Calculated properties

crystal; space group; case; functional; remark; result
NiSi2; Fm-3m; interstitial Fe; RPBE on r²SCAN geometries; "not checked against measurements; it pushes an atom of Ni off its site"; solution energy (against bulk Fe) 0.23 eV
AuAl2; Fm-3m; point defect Pd_Al, rich limits set by the pure elements or spontaneous vacancies, ignoring other compounds; r2SCAN; not checked against measurements; "solution energy (Au-rich, Pd from bulk Pd) -0.09 eV; solution energy (Al-rich, Pd from bulk Pd) 0.63 eV"
interstitial Ni in amorphous HfSiO4; -; charge +1, Fermi level at mid-gap, mean over cells' lowest sites; PBEsol on r²SCAN geometries; "not checked against measurements; a learned potential made the glass"; "solution energy (against bulk Ni) 1.57 eV; solution energy (against a free Ni atom) -3.89 eV"
interstitial Mo in amorphous TeO2; -; charge +2, Fermi level at mid-gap, mean over cells' lowest sites; HSE06 on r²SCAN geometries; "not checked against measurements; a learned potential made the glass"; solution energy (against a free Mo atom) -6.27 eV